Simulation summary

Within DFT (LDA), Hf$_{0.5}$Zr$_{0.5}$O$_{2}$ (polar orthorhombic, No. 29) doped with Y on 3.12% of cation sites and H on 1.56% of anion sites (stress-free, one quasi-random Zr16Hf15YO63H cell, uniform polarization reversal with oxygen crossing the cation planes, through Pbcm) (remark: not checked against measurements) is found to have a switching barrier of 142.6 meV per formula unit, an energy of the reversed state relative to the start, with the dopants left in place of 0.6 meV per formula unit and a spontaneous polarization (half the charge switched along c) of 66.4 μC/cm².